Simulation summary

A free-standing 0.64 nm diameter [001] nanowire of Cu3Al (Pmmn) (with the a axis shorter than b, 12 atoms per repeat, as Al3Cu9) was studied in DFT (r2SCAN) (remark: partly reconstructed from the ideal cut), where its mean relative bond-length change Δd/d0 on relaxing the ideal bulk-truncated structure equals -0.9 % and its greatest width of the nanowire between atomic centres equals 5.1 angstrom.